Formula, Space group, Case, Functional, Remark, Result
the gas-phase reaction Hf(CH3O)(MeCp)2(CH3) + SiH(NH2)3 → HfH(CH3O)(MeCp)(CH3) + Si(NH2)3(cyclo[C(CH3)CHCHCHCH]), -, second reactant: a molecular model of a hydride on nitride; surface modeled: silicon nitride, ωB97X-D3(BJ), "another of the model's groups binds in the highest saddle, which may lie too low", activation entropy at 298 K and 1 bar relative to the separated reactants on the singlet surface -214.7 J/(mol K); zero-point energy of the singlet transition state relative to the separated reactants 7.0 kJ mol⁻¹
uncovered (110) face of molybdenum, -, "band of the symmetric C-H stretch of CH2 bonded to C and three Mo (one mode per cell) at the reacting site before the step Et* → CH2=CH2* + H* (earlier: Et is adsorbed alone), 1.1 nm² supercell", rev-vdW-DF2, not checked against measurements, out-of-plane IR intensity per cell 0.1 km/mol
germanium-I, -, "defect pair of substitutional S and substitutional Ga, at the measured lattice, charge 0, spin 1/2, about C3v symmetry, nucleus: Ga with 3 Ge at 2.43 Å and 1 S at 2.52 Å, part of the defect, 4.03 Å from the atom with the most spin", hybrid DFT (HSE06), the cell is far too small for this state; sensitive to the k-mesh, net spin within the atom's Voronoi cell 0.014 electrons; local s-channel spin population (PAW-sphere projection) 0.001 electrons; p-projected spin magnetization within the atom's PAW sphere 0.007 electrons
splitting of surface-bound HCOOH into surface-bound HCOO and H on the rhodium (211) surface already carrying 1.7 cyclopentadienyl ligands per square nanometer, -, 1.78 nm² surface supercell, optB88-vdW//rev-vdW-DF2, the same calculation in rev-vdW-DF2 missed its lab check on clean surfaces' barriers; the search may have missed a lower arrangement of the layer; any barrier to entering the layer is left out, "transition-state level on the energy profile, with the gas-phase reactant as zero -0.76 eV"
cubic silver (Ag), "Fm3̄m, No. 225", "tensile axis ∥ [211], all other σij = 0", DFT (r2SCAN), -, bond length d of the most stretched Ag–Ag pair at a tensile strain of 0% 2.903 angstrom; bond length d of the most stretched Ag–Ag pair at a tensile strain of 1% 2.922 angstrom; bond length d of the most stretched Ag–Ag pair at a tensile strain of 2.5% 2.950 angstrom; bond length d of the most stretched Ag–Ag pair at a tensile strain of 5% 3.001 angstrom; bond length d of the most stretched Ag–Ag pair at a tensile strain of 7.5% 3.053 angstrom
gaseous HfF4(OH2), -, name: aquatetrafluorohafnium, CCSD(T)//ωB97X-D3(BJ), not checked against measurements; DFT may falsely share the charge between the ion's pieces, first adiabatic ionization energy (cation fragmented but still loosely held together) 12.02 eV
cubic gallium phosphide, -, "defect pair of H at an interstitial site and a vacancy on the P sublattice, charge -1, spin 1/2, about Cs symmetry, nucleus: Ga with 1 H at 1.59 Å and 3 P at 2.35 to 2.38 Å, 3.75 Å from the atom with the most spin", DD-PBE0 on HSE06 geometries, the isotropic part lacks core polarization, isotropic hf interaction constant a of ⁶⁹Ga 286 MHz; anisotropic part (A∥ − a_iso)/2 of the ⁶⁹Ga hyperfine interaction 13.0 MHz
"hydroxylated monoclinic HfO2(-111), with 2.3 terminal OH and 2.3 bridging OH per nm²", -, "Br atom (in Br2HHfO; bonded to Hf, and to Hf of the surface) of the adsorbed product of the step O-HfBr3* + H2O → O-HfBr2(OH)* + HBr (earlier: HfBr4 binds at O-H and loses Br as HBr), coverage 0.76 per nm²", HSE06 ΔSCF on r2SCAN+rVV10 geometries, not checked against measurements; the product may have lower forms, ΔBE(Br 3d5/2) vs. Br bonded to Hf in HfBr₄(g) -2.28 eV
β-Si3N4(0001) with 6.0 NH2 and 6.0 NH per nm², -, "reaction Ga-N-H* + AlMe3 → Ga-N-AlMe2* + CH4 (next cycle's ligand exchange; following N-H* + GaMe3 → N-GaMe2* + CH4 and then N-GaMe2* + NH3 → N-GaMe(NH2)* + CH4 and then N-GaMe(NH2)* + NH3 → N-Ga(NH2)2* + CH4; the grafted Ga is bonded to one N and one NH2 of the surface), 1.50 nm² cell", r2SCAN+rVV10, this method missed its lab check on barriers, "activation energy Ea measured from the adsorbed state 1.49 eV; transition-state energy relative to the separated reactants -0.37 eV; reverse activation barrier Ea,r with respect to the adsorbed products 1.06 eV"
the third transition state in the aqueous cleavage of the Si-Ge bond of Si(GeH3)2(OH)-GeH3 (a cluster model of SiGe) by HF with H3O⁺, -, "3 further explicit waters, etchant at 1 mol/L, its parts already together, associative path; at this point: 2 H transfers", ωB97M-V/SMD//B3LYP-D4, -, IAO net charge q(Si) of the central atom 1.12 e; IAO partial charge of the leaving germanium atom -0.18 e
low-cristobalite SiO₂(101) carrying 4.9 single silanol (≡Si–OH) sites per nm², -, "etch step (*NH)Si(CH3)3 + HF(g) → *NH2 + SiF(CH3)3(g) (HF breaking the last Si-N back bond), 1.63 nm² supercell", HSE06-D3(BJ)//r2SCAN+rVV10 with a CCSD(T) cluster correction, not checked against measurements; a proton is already shared or passed in the adsorbed state, adsorption energy E_ads before reaction (negative = exothermic) -0.60 eV
reaction SiH₃N(CH₃)₂* → N(CH₃)₂* + SiH₃* on Si-terminated tetragonal WSi₂(112) precovered with 14.5 F per nm², -, 1.24 nm² surface supercell, harmonic transition-state theory on r2SCAN+rVV10//rev-vdW-DF2, "the same calculation in rev-vdW-DF2 missed its lab check on clean surfaces' barriers; the surface itself rearranges; the layer rearranges into a higher form than its reference, and a lower one may exist; the layer has a lower arrangement that the search missed; the barrier may be too high, as the path starts above the reactants' lowest state; may include a further rebuilding of the surface; may be too fast, as any rise to the separated fragments isn't counted", log10 of the forward rate constant in s⁻¹ at 200 °C -14.0; log10 of the forward rate constant in s⁻¹ at 300 °C -9.1; log10 of the forward rate constant in s⁻¹ at 400 °C -5.7
amorphous 1:3:6 indium-gallium-zinc oxide, -, "Zn atom (bonded to 4 O; 2.59 Å from the defect) at interstitial H (charge +1; as a hydroxyl; nearest metals Zn at 2.5 Å, Zn at 2.5 Å, Zn at 2.6 Å, Ga at 3.1 Å and In at 3.6 Å)", HSE06 on r2SCAN geometries, such values missed their lab check; a learned potential made the glass; includes a lasting rearrangement of the glass, ⁶⁷Zn NQCC (C_Q) 15.7 MHz
substitutional Mo on the Al sublattice at the Σ3 (112)[11̄0] symmetric tilt boundary in L12 Al₃Sc, -, solute coverage 0.61 atoms/nm², r2SCAN + Landauer transport, this method missed its lab check on pure metals' clean boundaries; may not be converged, solute contribution to the specific grain boundary resistance -0.030 fΩ m²; AR 1.74 fΩ m²; mean electron reflectivity 49.5 %; G/A (Landauer) 0.2839 ×10¹⁵ S/m²
"I-covered 4H-SiC(112̄0) (bare starting surface, 3.7 I nm⁻²)", -, surface unit cell of 1.07 nm², r2SCAN+rVV10, this method missed its lab check on level shifts, highest occupied state of the slab's upper half relative to the vacuum level -5.29 eV; local LUMO energy in the slab's upper half (vacuum level as zero) -4.33 eV
amorphous Ga-Zn-O with Ga:Zn = 1:2, -, "O atom (bonded to 1 Ga and 2 Zn at 1.82 to 1.94 Å), non-defective cell, melt-quench realization 3", DFT (r2SCAN), such values missed their lab check; a learned potential made the glass, nuclear quadrupole coupling constant C_Q of ¹⁷O 3.28 MHz; EFG tensor asymmetry 0.41
AlH(acac)* decomposition to AlH* and acac* over Al/Ru-terminated RuAl(110), -, acac: acetylacetonate, RPBE//rev-vdW-DF2, this method puts whole depositions too far uphill, energy of reaction with all species adsorbed separately 1.96 eV
amorphous In-Ga oxide (In:Ga = 2:1), -, "O atom (bonded to 3 In and 1 Ga; 2.61 Å from the defect) at interstitial H (charge -1; as a hydroxyl; nearest metals Ga at 2.5 Å, In at 2.5 Å, In at 2.9 Å, In at 2.9 Å and Ga at 2.9 Å)", DFT (r2SCAN), "not checked against measurements; a learned potential made the glass; metals trap two of the electrons, and in HSE06 such forms are almost never as stable as charge +1; includes a lasting rearrangement of the glass; without the cell's charged background, about 0.2 eV higher per unit of positive charge; with the core hole its sign may differ", "O 1s binding energy shift in the initial-state approximation, relative to the O mean in the pristine film -0.08 eV; ΔEB(O 1s, initial state) with respect to the same site in the defect-free cell -0.23 eV"
bare TiN(100), -, "band of the Ti-O stretch of O bonded to Mo and Ti (the lower in wavenumber of 2 such; one mode per cell) at the reacting site after the step MoO2Cl2 → MoO2Cl* + Cl*, 1.2 nm² cell", DFT-PBEsol, not checked against measurements; the product may have lower forms, out-of-plane IR intensity per cell 0.1 km/mol
three-step Cp2Ni/NH₃/H₂ thermal ALD process for Ni on a Ni(111) surface, -, "doses: 10 Pa for 2 s then 100 Pa for 10 s then 100 Pa for 10 s, with 5 s purges", a mean-field microkinetic model on r2SCAN+rVV10//rev-vdW-DF2 (worse than guessing on published processes), "this model missed its lab check; the model has no sink for the precursor's carbon, so any that stays limits growth; no sign that the precursor is stable; the window has gaps", "ALD process window, max. temperature (50–400 °C scanned) 400 °C"
cubic platinum dialuminide (PtAl₂), "Fm3̄m, No. 225", "Mg at the Al position, Δμi ≤ 0 and vacancy E_f ≥ 0 as the only bounds on the rich limits, no limits from other compounds", DFT (r2SCAN), not checked against measurements, "solution energy of Mg under Pt-rich conditions, relative to bulk Mg -0.93 eV; solution energy of Mg under Al-rich conditions, relative to bulk Mg 0.52 eV"
cyclo[CCCH₂CCHCHCHCH] adsorbed on Al/Cu-terminated θ-CuAl₂(101), -, -, rev-vdW-DF2, -, shortest C–Al bond length between adsorbate and surface 1.97 angstrom; shortest C–Cu bond length between adsorbate and surface 2.18 angstrom; d_max(C-C) within the adsorbate 1.52 angstrom
α-gallium oxide, -, K at the Ga position, r2SCAN with HSE06 band edges + a polaron self-interaction correction, the host's gap may be too narrow; the carriers probably lie mostly on the host's atoms, (-1/-2) level relative to the valence band maximum 2.48 eV; (-1/-2) level's depth below the conduction band minimum 2.16 eV
amorphous 1:1:4 indium-gallium-zinc oxide, -, "O atom (neighbours Zn at 1.95 Å (which has 4 O), In at 2.12 Å (4 O), In at 2.15 Å (4 O), Zn at 2.26 Å (4 O); 2.56 Å from the defect) at an O vacancy (charge 0; the missing O was bonded to 1 In, 1 Ga and 2 Zn; nearest metals Ga at 1.6 Å, Zn at 1.7 Å, In at 2.1 Å, Zn at 2.6 Å and Ga at 3.3 Å), 1 eV broadening, energies calibrated against the measured ZnO peak", LAK with a full core hole on r2SCAN geometries, not checked against measurements; a learned potential made the glass, "σ_peak (O K-edge absorption, 1st of 3 peaks) 0.94 Mb; O K-edge XAS intensity at the top of peak 2 of 3 (as a cross section) 0.97 Mb; σ_abs at the 3rd of 3 O K-edge peaks 0.50 Mb"
Si₃N₄ on (001)-oriented Si, -, N atom (bonded to 3 Si at 1.73 to 1.74 Å; 2.8 Å from the defect's centre; 3.7 Å into the amorphous Si3N4 from the other interface) at an N vacancy (charge 0; spin moment 1 μB; 4.3 Å into the amorphous Si3N4 from the interface) in a stack, HSE06 ΔSCF, atoms' shifts narrowly missed their lab check; one small model of the interface; the mean of any spin-split line, N 1s core-level shift (CLS) referenced to the same atom in the defect-free cell 0.02 eV
bixbyite In2O3, Ia-3, "interstitial Fe, charge +3, 5 unpaired electrons", r2SCAN + T-matrix, not checked against measurements; the defect's scattering is probably a little low; a charged defect's resonance can depend on the cell's size; leaves out scattering by the defect's spin or reorientation, "f_res,min from the phonon scattering phase shifts, sharp or broad resonance 1.3 THz"
aqueous cleavage of the Si-N bond of Si(SiH3)3-NHSiH3 (a cluster model of silicon-rich nitride) by water (helped by H3PO4), -, "reactants plus 3 explicit H2O, etchant conc. 1 M, direct non-adduct route", ωB97M-V/SMD//B3LYP-D4, this method missed its lab check; ωB97M-V's Si-N barriers are far below those from measured etch rates, gas-phase electronic contribution to the activation free energy at 25 °C -58.1 kJ mol⁻¹; continuum solvation contribution to ΔG‡ at 25 °C 35.7 kJ mol⁻¹; zero-point vibrational energy (ZPVE) contribution to the Gibbs energy of activation at 25 °C 3.4 kJ mol⁻¹; thermal enthalpy term in the activation free energy at 25 °C -0.8 kJ mol⁻¹; -TΔS term in the Gibbs free energy barrier at 25 °C 59.3 kJ mol⁻¹
VN, P-6m2, Cd on N's site, RPBE on r2SCAN geometries, not checked against measurements; a structure wasn't relaxed in its final electronic state, solution energy of Cd relative to bulk Cd and N₂ 12.16 eV
bare Ta(110), -, "surface Ta atom (bonded to H and 10 Ta, and to 2 C of the adsorbate; 0.1 Å above the adsorbate-free surface's top heavy atom) beside intact adsorbed acetylacetone (enol), coverage 0.81 per nm²", r2SCAN on r2SCAN+rVV10 geometries, -, "ground-state QTAIM charge of Ta 0.31 e; Q_Bader of Ta (final state, incl. core-hole charge) -0.42 e"
C2H5 adsorbed on Si-terminated HfSi(210) (axes b < c < a), -, -, RPBE//rev-vdW-DF2, the same calculation in rev-vdW-DF2 missed its lab check, formation energy w.r.t. CH₄(g) + H₂(g) 1.84 eV
zincblende indium antimonide, -, "Ba at the In position, growth conditions chosen to minimise the dopant's formation energy, chemical potentials of -2.48 eV (Ba) and -0.3 eV (In) referenced to the elements", r2SCAN+rVV10 with HSE06 band edges + a hydrogenic model with r2SCAN's band mass, an unsure finite-size correction; not converged with the cell's size; not checked against measurements, "formation energy (charge 0, Fermi level at VBM) 2.48 eV"
a-WO₃, -, "reaction W-O + H2O → W-OH + H-O of one molecule with one W-O bond, at the TS for cleavage of one typical W–O bond (length 1.83 Å, W–O–W angle 112°, W center bound to 6 O, departing O to 2 W)", r2SCAN+rVV10, "a learned potential made the glass; its cells are open ones, with large voids; the attacked bond doesn't fully break", imaginary vibrational frequency with the remaining glass atoms frozen 954 1/cm; separation between the W under attack and the departing O 2.03 angstrom; distance between the attacked W and the O of the molecule 2.10 angstrom; d(O_molecule–H_transferred) 1.27 angstrom; distance between the leaving O and the transferred H 1.16 angstrom